[B3LYP-D4/C-PCM with no outer waters] aqueous [NiCl2(OH)(H2O)3]⁻ ion, octahedral, triplet: O–H bond length for the most positively charged H = 0.971 Å, zero-point energy (ZPE) = 229.7 kJ mol⁻¹, number of atoms coordinated to Ni = 6